Formula, Symmetry, Case, Theory, Remark, Result
alpha-Al2O3, R-3c, "Ge on Al's site, net spin 0 μB at charge +1 and 1 μB at charge 0", HISS + one-dimensional multiphonon theory with HSE06 coupling, "one charge is never the lowest (negative U); from an extrapolated curve; near or past the s-wave limit, so it only shows fast capture; such values missed their lab check badly, and real capture can be far faster", "direct multiphonon electron capture cross-section at 300 K, charge state +1 8.3e-13 cm²"
ZrHfO₄, Pc, "N interstitial (Nᵢ), spin state with total moment 0 μB for defect charge +1 and 1 μB for defect charge 0", HISS + one-dimensional multiphonon theory with HSE06 coupling, "a lower electronic state was found; one vibration describes it poorly; the carrier changes its orbital on the way; from an extrapolated curve; other routes probably dominate; such values missed their lab check badly, and real capture can be far faster", "direct multiphonon electron capture cross-section at 300 K, charge state +1 1.9e-16 cm²"
4H-SiC, -, "H–Si complex (Hᵢ–Si_C), at the k site of the C sublattice, magnetization 0 μB (charge state +1) and 1 μB (charge state 0), metastable geometry in charge state 0", HSE06 + one-dimensional multiphonon theory, "one charge is never the lowest (negative U); from an extrapolated curve; such values missed their lab check badly, and real capture can be far faster", "direct multiphonon electron capture cross-section at 300 K, charge state +1 2.2e-14 cm²; direct multiphonon electron capture cross-section at 150 K, charge state +1 4.3e-14 cm²; direct multiphonon electron capture cross-section at 450 K, charge state +1 1.6e-14 cm²; electron capture coefficient C_n at 300 K by direct multiphonon capture, initial charge state +1 4.4e-07 cm³/s; thermal activation energy of σ_n near 300 K, electron capture at q = +1 -0.02 eV"
wurtzite GaN, P63mc, "In on Ga's site next to interstitial N, net spin 1 μB at charge +2 and 2 μB at charge +1", HSE06 + one-dimensional multiphonon theory, "the pair isn't bound at some charges; depends on where the coupling is taken; such values missed their lab check badly, and real capture can be far faster", "hole capture cross section by direct multiphonon emission at 300 K for the defect in charge state +1 1.5e-17 cm²; hole capture cross section by direct multiphonon emission at 150 K for the defect in charge state +1 2e-18 cm²; hole capture cross section by direct multiphonon emission at 450 K for the defect in charge state +1 3.7e-17 cm²; hole capture coefficient C_p at 300 K by direct multiphonon capture, initial charge state +1 1.5e-10 cm³/s; activation energy of the hole capture cross section near 300 K for charge state +1 0.07 eV"
wurtzite ZnO, P6₃mc, "Te substitutional on O (Te_O), spin state with total moment 1 μB for defect charge +1 and 0 μB for defect charge 0", DD-r2SCAN + one-dimensional multiphonon theory with HSE06 coupling, "from an extrapolated curve; depends on where the coupling is taken; such values missed their lab check badly, and real capture can be far faster", hole capture cross section by direct multiphonon emission at 300 K for the defect in charge state 0 6.4e-18 cm²
HfO2, Pca21, "N on O's site, on the O site with 3 Hf neighbours at a mean 2.10 Å, net spin 1 μB at charge +4 and 0 μB at charge +3", r2SCAN + one-dimensional multiphonon theory with HSE06 coupling, "it has rearranged away from the named sites; one charge is never the lowest (negative U); the repulsion is overstated; such values missed their lab check badly, and real capture can be far faster", hole capture cross section by direct multiphonon emission at 300 K for the defect in charge state +3 2.3e-23 cm²
Si-I, -, "Se–Al complex (Se_Si–Al_Si), spin state with total moment 0 μB for defect charge +1 and 1 μB for defect charge 0", HISS + one-dimensional multiphonon theory with HSE06 coupling, "from an extrapolated curve; other routes probably dominate; such values missed their lab check badly, and real capture can be far faster", "direct multiphonon electron capture cross-section at 300 K, charge state +1 9.2e-15 cm²"
beta-Ga₂O₃, C2/m, "vacancy–C complex (V_O–C_O), at O sites with 4 Ga neighbors (average 2.01 Å) and 3 Ga neighbors (average 1.87 Å), spin moment 1 μB in the +3 charge state and 0 μB in the +2 charge state", r2SCAN + one-dimensional multiphonon theory with HSE06 coupling, "one charge is never the lowest (negative U); the pair isn't bound at some charges; other routes probably dominate; depends on where the coupling is taken; such values missed their lab check badly, and real capture can be far faster", "direct multiphonon electron capture cross-section at 300 K, charge state +3 5e-19 cm²"
ZnGaInO₄, P2/m, "F–F complex (Fᵢ–F_O), cation-ordered structure, O site coordinated by 2 Ga + 2 Zn, average distance 1.99 Å, total magnetic moment 2 μB for q = +2 and 1 μB for q = +1, metastable configuration for q = +1", HSE06 + one-dimensional multiphonon theory, "from an extrapolated curve; such values missed their lab check badly, and real capture can be far faster", "hole capture cross section by direct multiphonon emission at 300 K for the defect in charge state +1 7.9e-22 cm²; hole capture cross section by direct multiphonon emission at 450 K for the defect in charge state +1 2.1e-20 cm²; hole capture coefficient C_p at 300 K by direct multiphonon capture, initial charge state +1 6.5e-15 cm³/s; activation energy of the hole capture cross section near 300 K for charge state +1 0.24 eV"